HSE run on interfacial Si dangling bond with two Si and one Ge neighbours at SiO₂ on Si₀.₇₅Ge₀.₂₅(110) coherently strained to Si, 0.8 Å into the Si0.75Ge0.25 from interface 2, total charge +1, reaction: Si-H → bare Si + H in a nearby bond (remark: one path at one site in one model; an end point may not be fully relaxed; the products have a lower arrangement; this method missed its lab check) finished: FS energy w.r.t. neutral passivated site + h⁺ at E_VBM(Si₀.₇₅Ge₀.₂₅) = 1.85 eV